First-principles data

reaction Rh(acac)(CO)2(g) + 49/4 O3(g) → Rh(s) + 7 CO2(g) + 5/4 H2(g) + 49/4 O2(g) + 9/4 H2O(g), acac: acetylacetonate by optB88-vdW//rev-vdW-DF2 (remark: this method missed its lab check, putting depositions too far uphill) => ΔEel for the reaction -42.17 eV, reaction free energy at 200 °C with each gas at 1 bar -48.38 eV, reaction free energy at 300 °C with each gas at 1 bar -49.67 eV, reaction free energy at 400 °C with each gas at 1 bar -50.93 eV
reaction 2/3 Al(CH3)3(g) + MoI4(g) → Mo(s) + 2/3 AlI3(g) + 2 CH3I(g) by r²SCAN+rVV10//rev-vdW-DF2 (remark: this method missed its lab check, putting depositions too far uphill) => ΔEel for the reaction -0.53 eV, reaction free energy at 200 °C with each gas at 1 bar -0.92 eV, reaction free energy at 300 °C with each gas at 1 bar -1.00 eV, reaction free energy at 400 °C with each gas at 1 bar -1.08 eV
the reaction Ru(PF3)5(g) + 5/2 O2(g) → Ru(s) + 5 POF3(g) by optB88-vdW//rev-vdW-DF2 (remark: this method missed its lab check, putting depositions too far uphill) => ΔEel for the reaction -11.50 eV, reaction free energy at 200 °C with each gas at 1 bar -12.39 eV, reaction free energy at 300 °C with each gas at 1 bar -12.57 eV, reaction free energy at 400 °C with each gas at 1 bar -12.73 eV
reaction IrCp(CO)2(g) + 5/12 O2(g) → Ir(s) + 5/6 CpH(g) + 17/6 CO(g) by RPBE//rev-vdW-DF2 (remark: this method missed its lab check, putting depositions too far uphill) => ΔEel for the reaction 0.45 eV, reaction free energy at 200 °C with each gas at 1 bar -1.31 eV, reaction free energy at 300 °C with each gas at 1 bar -1.64 eV, reaction free energy at 400 °C with each gas at 1 bar -1.97 eV